Within rev-vdW-DF2, BH2 adsorbed on Rh(111) precovered with 4.0 Cl per nm² (1.01 nm² cell) (remark: this method missed its lab check on clean surfaces) is found to have an E_f (vs. BH3(g), H2(g)) of -2.08 eV and a change in adsorption energy relative to the clean surface (positive = weaker binding) of 0.21 eV.